Calculated properties

Task: estimate the r2SCANh, of the electrons alone, at long wavelengths result for hexagonal GaYO3 in P63cm.
Answer: birefringence 0.003 and refractive index 1.932

Q: What does r2SCAN meta-GGA give for Zr2GaC in P63/mmc?
A: The spin polarisation of the current, negative for the minority spin is 0.00 %, the lowest plasma frequency of any direction is 1.85 eV, the highest plasma frequency of any direction is 4.62 eV, the resistivity times mean free path is 19.1 10⁻¹⁶ Ω m², the resistivity times mean free path, along the best axis is 14.1 10⁻¹⁶ Ω m² and the resistivity times mean free path, along the worst axis is 65.3 10⁻¹⁶ Ω m².

Q: What does r2SCAN+U give for the (010) surface of LaMoO3 in Pnma (remark: may be polar)?
A: The surface energy is 1.75 J/m2.

Task: estimate the r2SCAN+rVV10 result for the (150) surface plane of CrB-type tungsten monoboride.
Answer: surface energy 3.17 J/m2

Q: What does DFT (PBEsol) give for Sn4Ni2Co in C2/m?
A: The density is 8.90 g/cm³, the energy above competing phases is 13 meV/atom and the states at Fermi level is 0.54 per eV per atom.

Q: What does r2SCAN meta-GGA give for dicobalt nitride in Pnnm?
A: The net moment is 0.00 μB/atom.

Task: estimate the Boltzmann equation in r2SCAN, with Hg's mass set to 112.4 result for SnHgCu2SeS3 in Cm (temperature: 300, mass of: Hg, mass: 112.4).
Answer: mean width of the phonons, as a share of their frequency, at 300 K by the Boltzmann equation in r2SCAN, with one element's mass changed 3.78 %, share of the lattice thermal conductivity that is tunnelling between modes at 300 K by the Boltzmann equation in r2SCAN, with one element's mass changed 4.08 %, share of the heat-carrying phonons' scattering that is by four-phonon collisions at 300 K by the Boltzmann equation in r2SCAN, with one element's mass changed 28.9 % and free path beyond which half of the heat is carried at 300 K by the Boltzmann equation in r2SCAN, with one element's mass changed 91.9 nm

Q: What does r2SCAN meta-GGA give for Mn5SiB2 in I4/mcm?
A: The density is 6.64 g/cm³, the energy above competing phases is 28 meV/atom, the cohesive energy is 4.50 eV/atom and the states at Fermi level is 0.52 per eV per atom.